Computed values

crystal & symmetry & system & experiment & theory & calculated band-gap energy [eV] \\
\hline
Zr$_{4}$TiN$_{5}$ & No. 87 & (110) facet, thickness t = 10.0 Å & - & hybrid DFT (HSE06) & 0.0 \\
PdFe3CuNi2 & P1 & - & - & HISS & 0.0 \\
Y$_{2}$Mn$_{3}$NiSi$_{4}$ & No. 115 & - & - & hybrid DFT (HSE06) & 0.0 \\
SrBi2O6 & P63/mcm & (10-11) surface, 6.6 Å film & bulk SrBi2O6 (P-31m): optical gap 2.0 eV (diffuse reflectance) & hybrid DFT (HSE06) & 2.5 \\
Nb$_{6}$AlSn & No. 200 & - & - & LAK & 0.0 \\
LaPd$_{4}$In$_{2}$ & No. 139 & (101) facet, thickness t = 4.4 Å & - & DFT-PBEsol & 0.0 \\
YNi2CuGa4 & R-3m & - & - & r2SCAN+rVV10 & 0.0 \\
Ru & Fm-3m & (110) surface, 12.0 Å film & bulk Ru (phase not stated): band gap 0 eV (a metal, no gap) & DFT-PBEsol & 0.0 \\
Mg4Ag3 & I4/mmm & - & - & hybrid DFT (HSE06) & 0.0 \\
americium phosphide & No. 225 & (110) facet, thickness t = 10.0 Å & - & hybrid DFT (HSE06) & 0.0 \\
Mg$_{2}$ZnO$_{3}$ & No. 15 & - & - & hybrid DFT (HSE06) & 4.4 \\
Cu$_{2}$CdGeS$_{3}$Se & No. 8 & (010) facet, thickness t = 3.9 Å & - & hybrid DFT (HSE06) & 2.8 \\
Ca$_{2}$Mg$_{5}$Y & No. 139 & (100) facet, thickness t = 8.0 Å & - & hybrid DFT (HSE06) & 0.0 \\
titanium disilicide & No. 11 & - & TiSi2 (face-centred orthorhombic, Fddd): band gap 0 eV (a metal, no gap) & SG4 & 0.0 \\
BaSn$_{2}$Ge$_{2}$ & No. 139 & - & - & hybrid DFT (HSE06) & 0.0 \\
CrFeSb4 & P2/m & - & - & r2SCAN+rVV10 & 0.0 \\
FeRh2Sn & I4/mmm & - & - & SOGGA & 0.0 \\
MgPtIn & No. 107 & (100) facet, thickness t = 12.1 Å & - & hybrid DFT (HSE06) & 0.0 \\
SrYAgSTe$_{2}$ & No. 63 & (010) facet, thickness t = 7.1 Å & - & DFT-PBEsol & 0.9 \\
Co$_{3}$PtNi$_{3}$ & No. 176 & (0001) facet, thickness t = 10.2 Å & - & hybrid DFT (HSE06) & 0.0 \\
IrN2 & P21/c & (010) surface, 4.9 Å film & - & DFT (r2SCAN) & 0.0 \\
Fe7InCN & F-43m & - & - & DFT-PBEsol & 0.0 \\
TaRuAu & I4mm & - & - & sX-LDA & 0.0 \\
PdNi$_{4}$Cu$_{4}$ & No. 139 & (110) facet, thickness t = 10.7 Å & - & DFT-PBEsol & 0.0 \\